Calculated properties

When magnesium zinc hafnium oxide (MgZn3HfO6) (space group R3m, No. 160) is calculated with DFT (PBE), the density is 6.102 g/cm³, the mean distance to the nearest neighbour is 2.023 Å, the lattice constant a is 3.376 Å and the mean distance from the Hf site to its 7 nearest neighbours is 2.156 Å.

When Zn4S2SeTe (space group P3m1, No. 156) is calculated with DFT (PBE), the density is 4.745 g/cm³, the mean distance to the nearest neighbour is 2.425 Å, the lattice constant a is 4.032 Å, the lattice constant c is 13.23 Å and the mean distance from the Zn site to its 4 nearest neighbours is 2.476 Å.

We ran rev-vdW-DF2 on Cu2ClI (space group Amm2, No. 38) and found that its density is 5.824 g/cm³, its mean distance to the nearest neighbour is 2.509 Å, its lattice constant a is 3.873 Å, its lattice constant b is 3.927 Å, its lattice constant c is 10.85 Å and its mean distance from the Cu site to its first shell of neighbours is 2.874 Å.

When Ga4Te3Se (space group P-6m2, No. 187) is calculated with r2SCAN+D3(BJ), the density is 5.306 g/cm³, the mean distance to the nearest neighbour is 2.521 Å, the lattice constant a is 3.998 Å and the lattice constant c is 33.49 Å.